## HfZr3Sn4S16 (P2/m)
PW91 results
remark: doubtful: it includes the strain energy of another functional's geometry
excess enthalpy over a mechanical mixture of Imma ZrSnS4 and Imma HfSnS4: -0.016 meV per atom

## HfZrSn2S8 (C2/m)
HSE06 results
remark: doubtful: it includes the strain energy of another functional's geometry
excess enthalpy over a mechanical mixture of Imma ZrSnS4 and Imma HfSnS4: 0.107 meV per atom